Computed values

| Crystal | Case | Method | Remark | Activation barrier from the separately adsorbed reactants [eV] |
|---|---|---|---|---|
| the reaction ZnF* + H* → Zn* + HF* on Mo(110) | - | rev-vdW-DF2 | this method missed its lab check; probably too high; only an estimate, as no saddle converged | 1.58 |
| reaction TiBr4* + SiCl3* → TiBr3* + SiBrCl3* on Si-terminated TiSi(210) (axes b < c < a) | - | rev-vdW-DF2 | this method missed its lab check; close to its periodic image, so may depend on the cell's size; a lower path, on which other bonds change too, may exist; the barrier may be too low, as DFT didn't follow the whole path | 1.78 |
| CH2C(O)CCO* + O* → CHC(O)CCO* + OH* on Ir(211) | - | RPBE//rev-vdW-DF2 | - | 2.07 |
| reaction Rh(C2H4)2(Cp)* + O* → Rh(cyclo[CCHCHCHCH])(C2H4)2* + OH* on Rh(211) | - | r2SCAN+rVV10//rev-vdW-DF2 | the same calculation in rev-vdW-DF2 missed its lab check; the slab's lower magnetic state isn't used | 1.37 |
| reaction Ru(cymene)(tmm)* + O* → Ru(cyclo[C(C(CH3)2)CHCHC(CH3)CHCH])(tmm)* + OH* on Ru(0001) | cymene: p-cymene, tmm: trimethylenemethane | optB88-vdW//rev-vdW-DF2 | the same calculation in rev-vdW-DF2 missed its lab check; only an estimate, as no saddle converged | 1.43 |
| the reaction Mo(NH)I3* + H* → Mo(NH)I2* + HI* on Mo/N-terminated β-Mo2N(001) | - | r2SCAN+rVV10//rev-vdW-DF2 | the same calculation in rev-vdW-DF2 missed its lab check; the program warned about an electronic state; close to its periodic image, so may depend on the cell's size; only an estimate, as no saddle converged | 2.48 |
| elementary step NH3(ads) + O(ads) → NH2(ads) + OH(ads) on θ-CuAl2(001) with Al termination | - | optB88-vdW//rev-vdW-DF2 | the same calculation in rev-vdW-DF2 missed its lab check | 1.00 |
| the reaction NH3* + I* → NH2* + HI* on Si-terminated hexagonal MoSi2(10-11) | - | rev-vdW-DF2 | this method missed its lab check; the surface itself rearranges | 1.55 |
| reaction of Al(CH3CH(CH2)CH3)3Cl* with RuCl3* to form Al(CH3CH(CH2)CH3)2Cl* and Ru(CH3CH(CH2)CH3)Cl3* on aluminum-terminated RuAl(100) | - | rev-vdW-DF2 | this method missed its lab check; a bond is so stretched that an adsorbate may be little more than its pieces; the barrier may be far too high, as the path may not begin at the reactant's lowest pose; only an estimate, as no saddle converged | 0.88 |
| CH3CH(CH2)NC* + O* → CH3C(CH2)NC* + OH* on Ni(111) | - | optB88-vdW//rev-vdW-DF2 | the same calculation in rev-vdW-DF2 missed its lab check | 1.00 |
| the reaction Si2H6* + I* → SiH3SiH2* + HI* on Si-terminated TaSi2(10-12) | - | rev-vdW-DF2 | this method missed its lab check; an adsorbate has partly split; the surface itself rearranges | 1.32 |
| reaction Sc(Me-amd)Cp2* + H* → ScCp2* + HMe-amd* on Al/Sc-terminated Al3Sc(111) | HMe-amd: N,N'-dimethylacetamidine, Me-amd: N,N'-dimethylacetamidinate | r2SCAN+rVV10//rev-vdW-DF2 | the same calculation in rev-vdW-DF2 missed its lab check; only an estimate, as no saddle converged | 2.68 |
| reaction H2* + Cl* → HCl* + H* on Al-terminated γ-TiAl(110) | - | optB88-vdW//rev-vdW-DF2 | the same calculation in rev-vdW-DF2 missed its lab check; a lower path, on which other bonds change too, may exist | 1.54 |
| CH2CHCH* + O* → CHCHCH* + OH* on Co(0001) | - | optB88-vdW//rev-vdW-DF2 | the same calculation in rev-vdW-DF2 missed its lab check | 1.12 |
| hydrogen abstraction from H2O* by hfac* yielding OH* and Hhfac* on the (111) face of copper | Hhfac: hexafluoroacetylacetone (enol), hfac: hexafluoroacetylacetonate | rev-vdW-DF2 | this method missed its lab check; a lower minimum lies just before the saddle | 0.40 |
| TaI5(ad) + Al(CH3CH(CH2)CH3)2(ad) → TaI4(ad) + Al(CH3CH(CH2)CH3)2I(ad) on Al3Ta(110) (Al-terminated) | - | optB88-vdW//rev-vdW-DF2 | the same calculation in rev-vdW-DF2 missed its lab check; close to its periodic image, so may depend on the cell's size; a lower minimum lies just before the saddle; the top lies below the separated reactants or products | -0.18 |
| the reaction RhCl(CO)2* + Al* → Rh(CO)2* + AlCl* on Al/Rh-terminated RhAl(110) | - | RPBE//rev-vdW-DF2 | close to its periodic image, so may depend on the cell's size | 0.23 |
| the reaction TiI4* + AlH2* → AlH2I* + TiI3* on Al-terminated Al3Ti(110) | - | optB88-vdW//rev-vdW-DF2 | the same calculation in rev-vdW-DF2 missed its lab check | 0.28 |
| reaction between surface-bound Ta(NH2)Cl2 and one hydrogen adatom to give Ta(NH2)Cl and HCl, both adsorbed, on the N-terminated (10-11) face of epsilon-phase TaN | - | optB88-vdW//rev-vdW-DF2 | the same calculation in rev-vdW-DF2 missed its lab check; a much lower path may exist; the saddle is mainly another motion than the bond's breaking; a reactant or product has no intact minimum | 3.14 |
| reaction TiCpNCl2* + H* → TiCpNCl* + HCl* on N/Ti-terminated TiN(100) | - | rev-vdW-DF2 | this method missed its lab check; a lower minimum lies just before the saddle; probably too high; only an estimate, as no saddle converged; a reactant or product has no intact minimum | 2.14 |
| reaction Co(Me-amd)2* + H* → Co(Me-amd)* + HMe-amd* on Co/Si-terminated CoSi(100) | HMe-amd: N,N'-dimethylacetamidine, Me-amd: N,N'-dimethylacetamidinate | optB88-vdW//rev-vdW-DF2 | the same calculation in rev-vdW-DF2 missed its lab check; the barrier may be too low, as DFT didn't follow the whole path; the barrier may be far too high, as the path may not begin at the reactant's lowest pose | 1.32 |
| the reaction (CH3)2NNH2* + O* → CH3N(CH2)NH2* + OH* on W(110) | - | RPBE//rev-vdW-DF2 | - | 1.55 |
| surface step Al(CH3)2Cl2* + NiCl* → Al(CH3)Cl2* + Ni(CH3)Cl* on the Al/Ni-terminated (110) face of NiAl | - | RPBE//rev-vdW-DF2 | only an estimate, as no saddle converged | 0.82 |